First-principles data

Within LDA, HfMoN₂ (P6̄m2) is found to have a density of states within about 0.2 eV of the Fermi level of 0.291 states/eV per atom and a mean Fermi velocity of 2.381 10⁵ m/s.
A (001)-oriented surface of rutile IrO₂ (film 9.5 angstroms in thickness) was studied in PBE, where its density of states within about 0.2 eV of the Fermi level equals 0.680 states/eV per atom.
Within PBEsol, the (110) surface of bcc Fe (Im-3m) (5.9 Å film) (remark: doubtful) is found to have a density of states within about 0.2 eV of the Fermi level of 1.160 states/eV per atom.
Within PBEsol, a (112̄0)-oriented surface of Mg₄InSb (R3̄m) (film 7.1 angstroms in thickness) (remark: doubtful) is found to have a density of states within about 0.2 eV of the Fermi level of 0.510 states/eV per atom.
Within r2SCAN, a (112̄0)-oriented surface of TaSi₃C₂Ge₂ (P3m1) (film 5.1 angstroms in thickness) (remark: doubtful) is found to have a density of states within about 0.2 eV of the Fermi level of 0.273 states/eV per atom.
A (001)-oriented surface of ReTe₂ (Pa3̄) (film 13.1 angstroms in thickness) was studied in PBE, where its density of states within about 0.2 eV of the Fermi level equals 0.611 states/eV per atom.
A sheet of WTe2 (Pmn21) (2 layers) was studied in LDA, where its density of states within about 0.2 eV of the Fermi level equals 0.182 states/eV per atom.
ZrTiN (Cmmm) was studied in PBE, where its density of states within about 0.2 eV of the Fermi level equals 0.542 states/eV per atom.